DFT results

| Compound | Space group | System | experiment | Method | Remark | Result |
|---|---|---|---|---|---|---|
| Sb2SeSI2 | Pmc2_1, No. 26 | - | - | r2SCAN+rVV10 | doubtful: it includes the strain energy of another functional's geometry | ΔH_mix relative to SbSeI (Pnma) and SbSI (Pnma) 4.048 meV per atom |
| ordered In0.5Ga0.5Sb0.25P0.75 | Cmm2, No. 35 | - | - | PBEsol+D3(BJ)-ATM | - | aggregate compressional wave velocity VP 4.788 km/s; speed of sound (shear waves, polycrystal) 2.604 km/s; elastic-constant Debye temperature TD 299.7 K |
| aluminium nitride(10-10) surface | - | 8.1 Å film | - | DFT-PBE | - | mean nearest-neighbour (NN) spacing 1.831 Å; separation of the film's two opposite outermost atomic planes 6.227 Å; smallest interatomic separation 1.774 Å |
| A-type yttrium(III) oxide(0001) surface | P-3m1, No. 164 | 5.8 Å film | - | HSE06@PBE | - | VBM depth below vacuum 7.6 eV |
| 3C-SiC | F-43m | (110) surface, 15.4 Å film, hydrogen-capped | bulk SiC (3C, F-43m): smallest direct gap 6.0 eV (298 K) | PBEsol+D3 | - | computed Eg^dir 1.566 eV |
| GaAlNAs(11-20) surface | P3m1, No. 156 | 7.0 Å film | - | DFT (LDA) | - | VBM depth below vacuum 5.0 eV |
| C49 titanium disilicide(001) surface | Cmcm, No. 63 | 3.6 Å film | TiSi2 (Fddd): work function 3.95 eV | DFT-PBEsol | - | work function φ 4.4 eV |
| ordered Hg0.25Zn0.75S | P-4m2, No. 115 | neutral Hg vacancy defect (v_Hg), under +1.2% of biaxial strain in the (001) plane (on the ordered crystal's own axes), 32-atom cell | - | DFT-HSE06 | - | computed maximum bandgap in the neighbourhood of the Fermi energy 1.927 eV; computed energy gap between occupied and unoccupied states 0.000 eV |